compound & case & method & remark & result \\
\hline
gaseous GaMe2(iPr-amd) & name: (N,N'-diisopropylacetamidinato)dimethylgallium & ωB97M-V//ωB97X-D3(BJ) & not checked against measurements; the ion is at best metastable & vertical detachment energy (VDE) of the anion 0.32 eV \\
gaseous CuCp(NCMe) & name: (acetonitrile)(cyclopentadienyl)copper & r2SCAN-D4//ωB97X-D3(BJ) & not checked against measurements & VDE of the anion after isomerisation 2.22 eV \\